DFT results

formula  system  theory  remark  A_iso(⁵³Cr) [MHz]  ⁵³Cr dipolar hyperfine coupling A_dip (A∥ = A_iso + 2A_dip) [MHz]
monoclinic zirconia  Cr_Zr, charge -2, spin 2, about C1 symmetry, nucleus: Cr with 4 O at 1.98 to 2.12 Å, part of the defect and with the most spin  hybrid DFT (HSE06)  transition-metal guests' couplings missed their lab check; the orbital term is left out, and may be large  15.9  -5.18